{"formula": "gas-phase reaction Si(NHEt)(OMe)3 → SiH(OMe)3 + HN=CHMe", "xc": "transition-state theory on CCSD(T)//PBE0-D3(BJ)", "remark": "not checked against measurements", "log10 of the high-pressure rate constant in s⁻¹ (200 °C)": -23.2, "log10 of the high-pressure rate constant in s⁻¹ (300 °C)": -16.8, "log10 of the high-pressure rate constant in s⁻¹ (400 °C)": -12.4}
{"formula": "aqueous reaction H2O2 + H8Si4 (SMILES [SiH2]1[SiH2][SiH2][SiH2]1) → H2O + H8OSi4 (SMILES O1[SiH2][SiH2][SiH2][SiH2]1)", "case": "undissociated species, c = 1 mol/L, pure H2O as implicit solvent only", "xc": "ωB97M-V/SMD//B3LYP-D4", "remark": "checked against only a few measurements", "Gibbs energy of reaction at 25 °C [kJ/mol]": -518.7, "electronic energy of reaction [kJ/mol]": -536.5}
{"formula": "titanium nitride (TiN)", "case": "Mn-on-Ti substitution", "xc": "r²SCAN", "remark": "not checked against measurements", "relaxation volume [Å³]": 1.1, "local moment on the solute [μB]": 3.9, "change in the total moment from the defect [μB]": 4.2, "slope of the formation energy with tensile biaxial strain in the (001) plane [meV/%]": -31, "slope of the formation energy with tensile strain under uniaxial stress along [100] [meV/%]": -13}
{"formula": "AlN (wurtzite), B content 16.7% and Y content 16.7% of cation sites", "case": "0 GPa, Al32B8Y8N48 quasirandom supercell, single configuration", "xc": "LDA", "remark": "not checked against measurements", "lattice constant a [Å]": 3.195, "lattice constant c [Å]": 4.827}
{"formula": "gas-phase reaction SiI3OCH(CH3)2 → CH3CHCH2 + SiI3OH", "xc": "transition-state theory on ωB97M(2)//PBE0-D3(BJ) with Lindemann falloff", "remark": "the same calculation in ωB97M-V missed its lab check on main-group rates", "log10 of the rate constant in s⁻¹ (300 °C, in 100 Pa of N2)": -6.0}
{"formula": "gaseous MoHF3", "xc": "ωB97M-V//PBE0-D3(BJ)", "energy of the broken-symmetry singlet relative to the triplet [kJ/mol]": 38.1}
{"formula": "Ni(CH2CHCH2)2* → Ni(CH2CHCH2)(CH2CHCH)* + H* on Ni/Si-terminated NiSi(111)", "xc": "rev-vdW-DF2", "remark": "this method puts whole depositions too far uphill", "reaction energy (each species adsorbed separately) [eV]": -0.70}
{"formula": "breakdown of CH2NH already adsorbed on Al/Sc-terminated Al3Sc(111) into CH2* and NH*", "xc": "optB88-vdW//rev-vdW-DF2", "remark": "the same calculation in rev-vdW-DF2 missed its lab check", "activation barrier from the adsorbed reactant [eV]": 0.98, "energy of the transition state relative to the gas-phase reactant [eV]": -1.14}
{"formula": "CoCl2 on the Co/Si-terminated (110) surface of CoSi2", "xc": "rev-vdW-DF2", "remark": "this method missed its lab check on binding energies", "harmonic free energy of adsorption at 10 Pa (200 °C) [eV]": -2.13, "harmonic free energy of adsorption at 10 Pa (300 °C) [eV]": -1.86, "harmonic free energy of adsorption at 10 Pa (400 °C) [eV]": -1.58}
{"formula": "a free-standing (111) film of 5 cation layers cut from polar orthorhombic (Pca21) ZrO2", "case": "polar axis c, with 2 H2O taken up on each face per 46 Å² cell", "xc": "PBEsol on r²SCAN+rVV10 geometries", "remark": "not checked against measurements; it may have no barrier to the lower form; sensitive to the arrangement of H; only metastable", "vacuum level at the polarization's positive face minus that at its negative face [eV]": -1.15}
{"formula": "breakdown of CHCC already adsorbed on Al/Co-terminated CoAl(110) into CH* and C2*", "xc": "RPBE//rev-vdW-DF2", "remark": "the barrier may be too low, as DFT didn't follow the whole path", "activation barrier from the adsorbed reactant [eV]": 0.68}
{"formula": "a-SiO2 with a Si-CH3 coverage of 4.1 nm⁻²", "case": "reaction Ru(tmm)(CO)3 → RuC7H6O3(CH3)* (in which the surface's Si-C bond parts, with what it took from the surface in brackets; Ru(tmm)(CO)3 = tricarbonyl(trimethylenemethane)ruthenium), surface cell area 1.45 nm², p = 10 Pa", "xc": "transition-state theory on HSE06-D3(BJ)//r²SCAN+rVV10", "remark": "r2SCAN+rVV10 missed its lab check on sticking probabilities; may include the release of crowding strain; one patch of a glass that a learned potential made; the saddle may be that of another motion; the slab may have a lower form; with estimated vibrations", "log10 of the net rate per site in s⁻¹, ignoring competing reactions (150 °C)": -34.5, "log10 of the net rate per site in s⁻¹, ignoring competing reactions (250 °C)": -27.6, "log10 of the net rate per site in s⁻¹, ignoring competing reactions (350 °C)": -22.8, "log10 of the net rate per site in s⁻¹, ignoring competing reactions (450 °C)": -19.4}
{"formula": "gas-phase reaction Mo(O)Et4 → Mo(O)HEt3 + C2H4", "xc": "transition-state theory on r²SCAN-D4//ωB97M-V", "remark": "not checked against measurements", "log10 of the high-pressure rate constant in s⁻¹ (200 °C)": 2.2, "log10 of the high-pressure rate constant in s⁻¹ (300 °C)": 4.0, "log10 of the high-pressure rate constant in s⁻¹ (400 °C)": 5.3}
{"formula": "gaseous MnO3Cl", "case": "name: chlorotrioxomanganese", "xc": "PBE0-D3(BJ)//ωB97X-D3(BJ)", "remark": "not checked against measurements", "anion vertical detachment energy [eV]": 4.17}
{"formula": "oxygen interstitial defect in a-In-Zn-O, In/Zn = 1/3", "case": "at a site where it rests at charge 0 as a peroxide ion, with O bonded to Zn at 1.99 Å, In at 2.20 Å, In at 2.52 Å, and O bonded to Zn at 1.95 Å, In at 2.14 Å", "xc": "DD-PBE0", "remark": "a learned potential made the glass; not checked against measurements, and a related check on crystals missed; one site in one model", "transition level below conduction band (0/-2) [eV]": 0.72, "transition level above valence band (0/-2) [eV]": 2.13}
{"formula": "tetragonal (P42/nmc) phase of HfO2 doped with Be on 3.12% of cation sites, with 1.56% of the O sites vacant for charge compensation", "case": "epitaxially strained to the (001) plane of the polar phase at 0% biaxial strain, in its own lowest-energy orientation, single Hf31BeO63 SQS", "xc": "HSE06 on r²SCAN+rVV10 geometries", "remark": "not checked against measurements; the tetragonal cell is distorted, and is tetragonal only on average", "calculated band gap (counting any defect levels) [eV]": 6.08}
{"formula": "gallium phosphide (GaP)", "case": "interstitial W", "xc": "HSE06", "remark": "a lower state may be missing; this method missed its lab check", "highest stable charge [e]": 2, "lowest stable charge [e]": 0.00}
{"formula": "gas-phase reaction BH3(PMe3) → BH3 + PMe3", "xc": "a collision-limit estimate on ωB97M-V//PBE0-D3(BJ)", "remark": "not checked against measurements", "log10 of an upper bound on the high-pressure rate constant in s⁻¹ (200 °C)": -0.3, "log10 of an upper bound on the high-pressure rate constant in s⁻¹ (300 °C)": 2.7, "log10 of an upper bound on the high-pressure rate constant in s⁻¹ (400 °C)": 4.9}
{"formula": "hydrogenated amorphous silicon nitride (a-SiN:H, 20 at.% H, Si44N62H26 supercell)", "case": "one H2O molecule, at the migration bottleneck of one glass model, inside a ring with 9 Si and 9 N members, centred 1.4 Å from the nearest atom before gas insertion, tightest contact 1.49 Å from guest H to host N", "xc": "PBE0-D3(BJ) on r²SCAN+rVV10 geometries", "remark": "not checked against measurements; the glass is a bond-switching model; for the intact gas, which may also react with the glass", "barrier to permeation (highest point of the easiest path through the glass, relative to the free gas) [eV]": 0.89, "barrier to diffusion (highest point of the easiest path through the glass, relative to the lowest site) [eV]": 1.66}
{"formula": "gaseous RhH⁺", "case": "doublet, cation of: rhodium monohydride", "xc": "ωB97X-D3(BJ)", "zero-point energy [eV]": 0.145, "harmonic wavenumber [cm-1]": 2340}
{"formula": "β-Si3N4", "sg": "P63/m", "case": "As on N's site, charge -1, spin 1/2, on the N site with 3 Si at a mean 1.74 Å, about C1 symmetry", "xc": "HSE06", "remark": "this charge is never the stable one", "net spin on all the As atoms [electrons]": 0.01, "net spin on all the N atoms [electrons]": 0.36, "net spin on all the Si atoms [electrons]": 0.63}
{"formula": "HfO2(-111) (monoclinic, fluorinated, F coverage 18.3 nm⁻²)", "case": "C atom (bonded to 3 H and C) of intact adsorbed EtSH, adsorbate coverage of 0.76 per nm²", "xc": "r²SCAN ΔSCF on r²SCAN+rVV10 geometries", "remark": "its lab check passed, but had no case like this; the surface is metastable, as it has a lower form; a bond of the surface opens", "core-level C 1s binding energy (from the vacuum level of the adsorbate-free surface, calibrated to one measured line) [eV]": 291.04}
{"formula": "amorphous InGaZnO4 (a-InGaZnO4)", "case": "Ga atom (bonded to 4 O; to 5 O without the defect; 2.28 Å from the defect) at an O vacancy (charge +2; the missing O was bonded to 2 Ga and 1 Zn; nearest metals Zn at 1.8 Å, Ga at 2.2 Å, Ga at 2.3 Å, Zn at 2.9 Å and Zn at 3.4 Å)", "xc": "r²SCAN", "remark": "such values missed their lab check; a learned potential made the glass", "quadrupole coupling C_Q of ⁷¹Ga [MHz]": -12.3, "field-gradient asymmetry η": 0.71}
{"formula": "the gas-phase reaction CrO2 → CrO + O", "xc": "a collision-limit estimate on CCSD(T)//PBE0-D3(BJ)", "remark": "not checked against measurements; a large T1 diagnostic", "log10 of an upper bound on the high-pressure rate constant in s⁻¹ (200 °C)": -40.7, "log10 of an upper bound on the high-pressure rate constant in s⁻¹ (300 °C)": -30.6, "log10 of an upper bound on the high-pressure rate constant in s⁻¹ (400 °C)": -23.6}
{"formula": "amorphous In-Ga-O with In:Ga = 1:1", "case": "Ga atom (bonded to 4 O; 3.83 Å from the defect) at an O vacancy holding one H (charge -1; as H on metal; the missing O was bonded to 4 In; nearest metals In at 2.1 Å, In at 2.3 Å, In at 2.3 Å, In at 2.6 Å and Ga at 3.1 Å)", "xc": "r²SCAN", "remark": "such values missed their lab check; a learned potential made the glass; it may ionize in a larger cell; metals trap two of the electrons, and in HSE06 such forms are almost never as stable as charge +1", "quadrupole coupling C_Q of ⁷¹Ga [MHz]": -13.0, "field-gradient asymmetry η": 0.69}
{"formula": "I⁺ fragment ion production via e⁻ + BBrI → BBr + I⁺ + 2e⁻ in the gas phase", "xc": "B2GP-PLYP-D3(BJ)//ωB97X-D3(BJ)", "remark": "not checked against measurements", "thermochemical threshold energy at 0 K [eV]": 12.34}
{"formula": "hydrogen interstitial defect in a-Ga-Zn-O, Ga/Zn = 2/1", "case": "model 7 (168 atoms/cell)", "xc": "r²SCAN", "remark": "a learned potential made the glass; the activation energy is too high, to judge by measurements", "long-range migration barrier from the deepest site (charge +1) [eV]": 1.25}
{"formula": "Ni lattice-matched in-plane to an Rh(110) substrate", "case": "2-layer film", "xc": "r²SCAN+rVV10", "remark": "the slab's magnetism may be an artefact", "work function [eV]": 4.23, "shortest distance from the first layer to substrate Rh [Å]": 2.61, "Bader charge per atom of the first layer [e]": 0.07, "magnitude of the top layer's Hirshfeld spin moment per atom [μB]": 0.98, "top layer's d-band centre relative to the Fermi level [eV]": -1.60}
{"formula": "an isolated pair of neutral Ga and Bi atoms", "case": "lowest electronic state found, head-on collision, by centre-of-mass energy", "xc": "scalar-relativistic LDA", "remark": "not checked against measurements", "distance of closest approach (at 300 eV) [Å]": 0.928, "distance of closest approach (at 1000 eV) [Å]": 0.688, "distance of closest approach (at 3000 eV) [Å]": 0.505}
{"formula": "LaSi2", "sg": "I41/amd", "case": "off-center Si on La's site", "xc": "LAK + defect scattering theory", "remark": "not checked against measurements", "residual resistivity in the dilute limit (averaged over directions) [μΩ cm per at.%]": 16.0}
{"formula": "an isolated pair of neutral He and Cl atoms", "case": "lowest electronic state found, spin-unrestricted", "xc": "scalar-relativistic r²SCAN", "expectation value of S² (0.6 Å apart)": 0.75, "expectation value of S² (0.7 Å apart)": 0.75, "expectation value of S² (0.8 Å apart)": 0.75, "expectation value of S² (0.9 Å apart)": 0.75, "expectation value of S² (1 Å apart)": 0.75, "expectation value of S² (1.1 Å apart)": 0.75}
{"formula": "gas-phase dissociative ionization e⁻ + CoCl2(PMe3) → CoCl(PMe3) + Cl⁺ + 2 e⁻", "xc": "r²SCAN-D4//ωB97X-D3(BJ)", "remark": "not checked against measurements", "thermochemical threshold energy at 0 K [eV]": 16.62}